Calculated properties

RPBE//rev-vdW-DF2 gives the reaction NH3* → NH2* + H* on Ru(0001) precovered with 1.9 (Cp) per nm² (1.59 nm² cell) (remark: any barrier to entering the layer is left out) an apparent activation energy relative to the gas-phase reactant of 0.95 eV.
RPBE//rev-vdW-DF2 predicts that the reaction cyclo[C(CH2CH3)CH2CH2CH2CH2CH]* → cyclo[C(CH2CH3)CH2CH2CH2CHCH]* + H* on Mo(111) has an apparent activation energy relative to the gas-phase reactant of 0.52 eV.